Ca$_{2}$ZnAl in #225; r2SCAN; electrons per atom (filled shells, Zn 3d): 10; band centre from the Fermi level (filled shells, Zn 3d): -7.15 eV; electrons per atom (filled shells, Al 3p): 3.4; band centre from the Fermi level (filled shells, Al 3p): -1.15 eV
Dy$_{12}$Mn$_{5}$C$_{15}$ in #189; r2SCAN; volume: 14.9 Å³/atom
GeAsTe$_{2}$ in #47; r2SCAN+rVV10; interband ε2 (0.5 eV): 108; interband ε2 (0.75 eV): 69; interband ε2 (1 eV): 101; interband ε2 (1.25 eV): 60; interband ε2 (1.5 eV): 37; interband ε2 (2 eV): 21
HfCuB in #63; r2SCAN; resistivity times mean free path along worst axis: 68.2 ×10⁻¹⁶ Ω m²
K$_{2}$Be$_{2}$SnF$_{8}$ in #166; r2SCAN + SOC; valence spin splitting: 0.00 meV; valence spin splitting coefficient α: 0.00 eV Å; conduction spin splitting: 0.00 meV; conduction spin splitting coefficient α: 0.00 eV Å
La$_{2}$Cu$_{7}$In$_{3}$ in #10; r2SCAN; width of hyperbolic range: 0.00 eV; mean interband ε2 from 800 to 2500 nm: 40
Sc$_{3}$RuGa$_{3}$Ge$_{2}$ in #189; r2SCAN; interband ε2 (0.5 eV): 17; interband ε2 (0.75 eV): 21; interband ε2 (1 eV): 26; interband ε2 (1.25 eV): 17; interband ε2 (1.5 eV): 18; interband ε2 (2 eV): 19
Sc$_{6}$GeS$_{4}$ in #63; r2SCAN; elastic constant (C11): 165 GPa; elastic constant (C12): 74.6 GPa; elastic constant (C13): 59.9 GPa; elastic constant (C22): 148 GPa; elastic constant (C23): 66.4 GPa; elastic constant (C33): 160 GPa